Computed values

1. CaPd4P2 (P42/mnm), (001) surface, 7.4 Å film: HSE06 theoretical electronic band gap 0.0 eV
2. Ru3CuAl2 (P-3m1), (10-10)-oriented surface, thickness t = 14.5 Å: r2SCAN theoretical electronic band gap 0.0 eV
3. W2Mo3S2Se8 (Cm), isolated sheet, 2 layers thick: HSE12s theoretical electronic band gap 1.6 eV
4. Ti2Nb3N5 (C2/m), (001) surface, 19.4 Å film: WC theoretical electronic band gap 0.0 eV
5. LaFeSi2 (R-3m), (11-20) surface, 7.8 Å film: PBEsol+DMFT theoretical electronic band gap 0.0 eV
6. Ta6WMo (I4/mmm), (100) surface, 11.4 Å film: HISS theoretical electronic band gap 0.0 eV
7. SrNi2Ge2 (I4/mmm), (101) surface, 15.3 Å film: HSE06 theoretical electronic band gap 0.0 eV; vs lab value: bulk SrNi2Ge2 (ThCr2Si2 type, I4/mmm): band gap 0 eV (a metal, no gap)
8. CoIrPt4Al8 (C2/m): HISS theoretical electronic band gap 0.0 eV